Ru2CuAl [Pmn21], +4.5% biaxial strain in the (001) plane, other dimensions held; PET-OMAD-S (machine-learned potential); strain energy: 70.54 meV per atom; mean in-plane stress σ∥ (positive = tensile): 17.81 GPa
Hg7SeSTe5 [Cm, #8], +1.5% equibiaxial strain in (001), other strain components zero; SCAN; strain energy: 4.428 meV per atom; mean in-plane stress σ∥ (positive = tensile): 1.426 GPa
W2MoO9 [Cmmm], +3.38% shear strain between [001] and [100]; DFT-PBEsol; strain energy: 3.150 meV per atom; τ: 2.023 GPa
Zr5CN4 [R-3m, #166], +1.6% equibiaxial strain in (10-10), other strain components zero; PET-OMat-S (machine-learned potential); strain energy: 10.48 meV per atom; mean in-plane stress σ∥ (positive = tensile): 8.215 GPa
Pt3Pd3GeSi2 [Amm2, #38], biaxial ε∥ = +1.2%, (001) plane; PET-OMat-S (machine-learned potential); strain energy: 1.226 meV per atom; mean in-plane stress σ∥ (positive = tensile): 1.029 GPa
TiSiO4 [P2], -1.6% uniaxial strain along [010]; DFT-PBEsol; strain energy: 0.738 meV per atom; axial stress under uniaxial loading (tensile positive): -0.566 GPa
Ge2SiN4 [Pm, #6], +3.6% shear deformation between [001] and [010]; DFT-r2SCAN; strain energy: 3.792 meV per atom; τ: 2.894 GPa
Au2PdIn3Sn6 [Cm, #8], biaxial ε∥ = -0.75%, (100) plane; PET-OMAD-S (machine-learned potential); strain energy: 0.533 meV per atom; mean in-plane stress σ∥ (positive = tensile): -0.451 GPa
hexagonal LiO, +0.8% uniaxial deformation along [11-20]; DFT-PBE; strain energy: 0.137 meV per atom; axial stress under uniaxial loading (tensile positive): 1.120 GPa
InGaAlP3 [P3m1, #156], biaxial ε∥ = +0.75%, (11-20) plane; PET-OMAD-S (machine-learned potential); strain energy: 1.103 meV per atom; mean in-plane stress σ∥ (positive = tensile): 1.081 GPa
forsterite (Mg2SiO4), -1.6% uniaxial deformation along [100]; SevenNet-0 (machine-learned potential); strain energy: 1.271 meV per atom; axial stress under uniaxial loading (tensile positive): -2.396 GPa
ordered MoSSe0.5Te0.5 [P3m1, #156], biaxial ε∥ = -3%, (0001) plane; rev-vdW-DF2; strain energy: 27.13 meV per atom; mean in-plane stress σ∥ (positive = tensile): -7.420 GPa
PbSnSSe [R3m, #160], biaxial ε∥ = -1.6%, (0001) plane; PET-MAD-S 1.6 (machine-learned potential); strain energy: 2.974 meV per atom; mean in-plane stress σ∥ (positive = tensile): -1.071 GPa
D022 NbAl3 [I4/mmm], +2.25% shear strain between [110] and [001]; PET-OMat-S (machine-learned potential); strain energy: 2.508 meV per atom; τ: 2.211 GPa
hexagonal V2N, -1% uniaxial deformation along [11-20]; PET-OMAD-S (machine-learned potential); strain energy: 1.044 meV per atom; axial stress under uniaxial loading (tensile positive): -3.188 GPa
Fe2PtPdNi2 [P2/m, #10], +1.5% shear deformation between [001] and [010]; EAM (force field); strain energy: 0.371 meV per atom; τ: 0.640 GPa
Cd4S3Te [P3m1], -3.6% biaxial strain in the (0001) plane; Stillinger-Weber (force field); strain energy: 29.37 meV per atom; mean in-plane stress σ∥ (positive = tensile): -5.287 GPa
MnTiCl6, sheet, +1.2% biaxial strain in its plane; CHGNet 0.3.0 (machine-learned potential); strain energy: 1.190 meV per atom; average in-plane stress (tensile positive): 0.319 N/m
MoP [P-6m2, #187], biaxial ε∥ = +1%, (10-10) plane; SevenNet-l3i5 (machine-learned potential); strain energy: 2.994 meV per atom; mean in-plane stress σ∥ (positive = tensile): 3.258 GPa
LaPtInSi2 [Pmm2, #25], +2% uniaxial deformation along [100]; DFT-r2SCAN (remark: doubtful: it includes the strain energy of another functional's geometry); strain energy: 2.733 meV per atom
ordered Ba0.75Sr0.25Te [Pm-3m, #221], -1% uniaxial deformation along [110]; MACE-MPA-0 (machine-learned potential); strain energy: 0.541 meV per atom; axial stress under uniaxial loading (tensile positive): -0.403 GPa
Bi8Te9 [R-3m], +2% biaxial strain in the (0001) plane, other dimensions held; PET-OMAD-S+D3(BJ) (machine-learned potential); strain energy: 6.769 meV per atom; mean in-plane stress σ∥ (positive = tensile): 1.624 GPa
CuAu-type In0.5Ga0.5As, biaxial ε∥ = -0.75%, (001) plane; DFT-r2SCAN; strain energy: 0.917 meV per atom; mean in-plane stress σ∥ (positive = tensile): -0.750 GPa
ordered CdS0.25Se0.5Te0.25 [P3m1, #156], +1.5% equibiaxial strain in (0001), other strain components zero; DFT-r2SCAN; strain energy: 3.856 meV per atom; mean in-plane stress σ∥ (positive = tensile): 1.589 GPa